Calculated properties

## polar Pca2₁ orthorhombic ZrO2, (101) epitaxial film, +2% biaxial strain, polarization reversal of 32 formula units along the lowest path found without constraints
HSE06 on r²SCAN+rVV10 geometries results
calculated band gap (at the transition state): 5.67 eV

## WF6 on alpha-Al2O3(0001) bearing 5.1 singly coordinated OH and 5.1 bridging OH per nm², 0.73 intact molecules per nm²
r²SCAN+rVV10 results
remark: at best metastable, as a reacted form is lower in r2SCAN+rVV10
slab deformation energy: 1.42 eV
adsorbate strain energy (distortion/interaction analysis): 2.18 eV
interaction energy between the deformed adsorbate and the deformed surface: -4.73 eV
nonlocal dispersion contribution to the adsorption energy: -0.36 eV

## Cu diffusion along the symmetric tilt grain boundary of hcp Ru with boundary plane (11-22) and tilt axis [1-100]
RPBE results
remark: the same calculation in r2SCAN missed its lab check
segregation energy relative to the most stable site in bulk Ru (negative = favourable): -0.24 eV

## the reaction CHCHCCHCH* → CHCHCCHC* + H* on Rh(100)
harmonic transition-state theory on RPBE//rev-vdW-DF2 results
log10(k1/s⁻¹), forward step, T = 200 °C: 3.4
log10(k1/s⁻¹), forward step, T = 300 °C: 5.2
log10(k1/s⁻¹), forward step, T = 400 °C: 6.4
base-10 logarithm of the per-site reverse rate constant in s⁻¹ at 300 °C and unit coverages: 7.5

## a-In-Ga-O (cation ratio In:Ga = 1:5), Ga atom (bonded to 6 O; to 5 O without the defect; 3.27 Å from the defect) at an O vacancy holding one H (charge -1; as H on metal; the missing O was bonded to 3 Ga; nearest metals Ga at 1.9 Å, Ga at 2.1 Å, Ga at 2.2 Å, Ga at 3.2 Å and Ga at 3.3 Å)
r²SCAN results
remark: such values missed their lab check; a learned potential made the glass; metals trap two of the electrons, and in HSE06 such forms are almost never as stable as charge +1
⁷¹Ga quadrupole coupling C_Q (eQV_zz/h): -14.5 MHz
EFG asymmetry parameter η: 0.73

## TaN in P-6m2, P migration by the interstitial mechanism, at rest P takes a site of N and pushes that atom out, in the fastest direction, within the (001) plane, under 1 bar each of PH3 and H2, as if the solution stayed dilute and no compound formed
r²SCAN+rVV10 + harmonic transition-state theory on rescaled r²SCAN geometries and vibrations results
remark: not checked against measurements; the small cell strains the interstitial, raising its energy; the small cell strains the saddle, raising its energy; a lower path may have been missed
log₁₀[Φ/(atoms m⁻¹ s⁻¹)] at 100 °C: -125.3
log₁₀[Φ/(atoms m⁻¹ s⁻¹)] at 400 °C: -59.0
log₁₀[Φ/(atoms m⁻¹ s⁻¹)] at 800 °C: -28.3

## a-SiO2 terminated by OH at an areal density of 4.1 nm⁻², band of the C-C stretch of CH3 bonded to C (mixed with the C-C stretch of CH2 bonded to C and Si; one mode per cell) at the reacting site before the step O-H* + O-Si(nPr)Cl2* → (O)2Si(nPr)Cl* + HCl (earlier: Si(nPr)Cl3 binds at O-H and loses Cl as HCl), supercell cross-section 1.5 nm²
rev-vdW-DF2 results
remark: one small patch, and a learned potential made the glass
mean bond length ⟨r⟩ of the stretching bonds: 1.528 angstrom

## gas-phase dissociation YCl2(NHtBu)⁻ → YCl(NHtBu) + Cl⁻
ωB97M-V//ωB97X-D3(BJ) results
remark: not checked against measurements
dissociation energy (T = 0 K): 2.79 eV